The complex formed by a vanadium dopant on a Si site and a native C interstitial in 4H-silicon carbide (4H polytype, charge 0, spin 1/2, on the quasi-cubic site of Si, about Cs symmetry, nucleus: Si with 4 C at 1.84 to 1.90 Å, 3.13 Å from the atom with the most spin, mean of 2 alike) was studied in PBEsol on HSE06 geometries (remark: the isotropic part lacks core polarization), where its A_iso(²⁹Si) equals -17.1 MHz and its ²⁹Si dipolar hyperfine coupling T (A∥ = a_iso + 2T) equals -0.75 MHz.
Pt_{Si}-Se_{Si} in silicon (charge +1, spin 1/2, about C1 symmetry, nucleus: Si with 4 Si at 2.35 to 2.36 Å, 5.97 Å from the atom with the most spin) was studied in DD-PBE0 on HSE06 geometries (remark: sensitive to the k-mesh; rough, as it's sensitive to the k-mesh; the isotropic part lacks core polarization), where its A_iso(²⁹Si) equals -22.5 MHz and its ²⁹Si dipolar hyperfine coupling T (A∥ = a_iso + 2T) equals -3.54 MHz.